HSE06 on r2SCAN geometries run on amorphous 3:2:1 indium-gallium-zinc oxide, O atom (bonded to 3 In and 1 Zn; 3.34 Å from the defect) at interstitial H (charge -1; as a hydroxyl; nearest metals Zn at 2.4 Å, Ga at 2.4 Å, Ga at 2.5 Å, Ga at 2.7 Å and In at 2.9 Å) (remark: such values missed their lab check; a learned potential made the glass; metals trap two of the electrons, and in HSE06 such forms are almost never as stable as charge +1; includes a lasting rearrangement of the glass) finished: quadrupole coupling C_Q of ¹⁷O = 1.85 MHz
DD-PBE0 run on substitutional fluorine impurity (F_O) in amorphous In-Ga-Zn-O of composition In:Ga:Zn = 1:3:2, at an O site originally bonded to Ga at 1.87 Å, Ga at 1.87 Å, Ga at 1.88 Å (remark: a learned potential made the glass; not checked against measurements; one site in one model) finished: Fermi level, counted upwards from the conduction band minimum, at which the ion takes two electrons and parts into a neutral O vacancy and a distant ion (charge +1) = -0.03 eV
rev-vdW-DF2//r2SCAN+rVV10 run on (110) surface of silicon with one F atop every top-layer Si atom, etch step (*Si)SiF3 + Br(g) → *Si• + SiBrF3(g) (Br• breaking the last Si-Si back bond; once the site has reacted with 2 F2), 1.25 nm² cell (remark: not checked against measurements; without the halogen atom's spin-orbit coupling) finished: adsorption energy before reaction (negative if bound) = -0.16 eV, reaction energy (from the separated reactants to the separated products) = -2.77 eV, reaction energy (from the separated reactants to the adsorbed products, before desorption) = -3.00 eV
r2SCAN+rVV10 run on amorphous Si3N4 with 4.3 NH2 and 4.3 NH per nm², band of the symmetric N-H stretch of hydrogen-bonded NH2 bonded to Si (one mode per cell) at the reacting site after the step N-H* + HfCl4 → N-HfCl3* + HCl, 1.2 nm² cell (remark: such values missed their lab check in r2SCAN+rVV10; one small patch, and a learned potential made the glass; the product may have lower forms; rough for a hydrogen-bonded group) finished: anharmonic wavenumber (Morse estimate) = 3325 cm-1